Simulation summary

Q: What does DFT-PBEsol give for the (100) facet of MoTa3 in #51 (film thickness 11.5 Å)?
A: The specific surface energy is 2.77 J m-2.

Q: What does PET-MAD-S 1.6 (machine-learned potential) give for the (11-20) facet of MgNZr2 in #160 (film thickness 9.8 Å)?
A: The specific surface energy is 1.68 J m-2.

Q: What does r2SCAN+D3(BJ)-ATM give for the (010) facet of LaN2OTa in #11 (film thickness 3.9 Å)?
A: The specific surface energy is 1.03 J m-2.

Q: What does r2SCAN+SOC give for the (100) facet of LaPdRuSi2 in #119 (film thickness 8.2 Å) (remark: doubtful: it includes the strain energy of another functional's geometry)?
A: The specific surface energy is 1.57 J m-2.

Q: What does PET-OMat-S (machine-learned potential) give for the (110) facet of Ru4Sc3V in #123 (film thickness 4.4 Å)?
A: The specific surface energy is 1.82 J m-2.

Task: estimate the MACE-MPA-0 (machine-learned potential) result for the (100) facet of PdSi2Ti2 in #127 (film thickness 12.4 Å).
Answer: specific surface energy 1.99 J m-2

Q: What does HSE12s give for the (11-20) facet of AgInSn in #160 (film thickness 6.7 Å) (remark: doubtful: it includes the strain energy of another functional's geometry)?
A: The specific surface energy is 0.31 J m-2.

Task: estimate the DFT (r2SCAN) result for the (11-20) facet of AgAuSr in #187 (film thickness 11.8 Å).
Answer: specific surface energy 0.79 J m-2

Q: What does DFT (r2SCAN) give for the (100) facet of Ag2MgPt5 in #139 (film thickness 3.9 Å)?
A: The specific surface energy is 1.77 J m-2.

Q: What does hybrid DFT (HSE06) give for the (11-20) surface of CaLa2Ir in R-3m (8.3 Å film) (remark: doubtful: it includes the strain energy of another functional's geometry)?
A: The specific surface energy is 0.80 J m-2.

Q: What does SG4 give for the (010) facet of ordered Cs0.5K0.5C in #62 (film thickness 14.6 Å) (remark: doubtful: it includes the strain energy of another functional's geometry)?
A: The specific surface energy is 0.22 J m-2.

Task: estimate the DFT-PBEsol result for the (100) facet of Al2Ni in #139 (film thickness 8.0 Å).
Answer: specific surface energy 1.70 J m-2